Calculated properties

formula	space group	system	theory	remark	adsorption energy per N atom (against ½ N2, negative if bound, without zero-point energy) [eV]
NbAs (niobium arsenide)	I4_1md, tetragonal	substrate-free layer, 0.69 nm thick, parallel to the (100) plane, 4 atomic layers thick, top surface covered by an ordered nitrogen overlayer at 2.4 atoms nm⁻²	RPBE on rescaled r2SCAN geometries	not checked against measurements	-2.40
MoP (molybdenum phosphide)	P-6m2, hexagonal	substrate-free layer, 1.13 nm thick, parallel to the (11-20) plane, 7 atomic layers thick, top surface covered by an ordered nitrogen overlayer at 5.6 atoms nm⁻²	r²SCAN	not checked against measurements; magnetic here, unlike the bulk, perhaps spuriously	-0.50